Q: What does HSE06 give for tetragonal LuP₂Ru₂ (I4/mmm)?
A: The theoretical electronic band gap is 0.0 eV.

Q: What does HISS give for monoclinic Cu₂S₃Sc₂Te (C2)?
A: The reciprocal of the direction-averaged inverse hole effective mass is 0.336 mₑ.

Q: What does PBEsol give for orthorhombic diindium sulfide (In₂S) (Cmcm)?
A: The N(E) within ~0.2 eV of E_F is 0.246 states/eV per atom.

Q: What does SevenNet-l3i5 (machine-learned potential) give for rhombohedral AgSScSe (R3m)?
A: The enthalpy of formation is -1.2 eV atom⁻¹.